Simulation summary

[PET-OMat-S+D3(BJ) (machine-learned potential)] Ba2PbZr3O9 [C2, No. 5]: volume = 15 Å³ per atom